Computed values

Ru (ruthenium) [P6_3/mmc], one phosphorus atom captured by a single vacancy, vacancy creation plus P insertion from a P2 gas reservoir, P–Ru coordination number 12 / r2SCAN+rVV10 on rescaled r2SCAN geometries (remark: not checked against measurements) / heat of solution without zero-point correction -0.81 eV / solution energy including r2SCAN zero-point energy -0.81 eV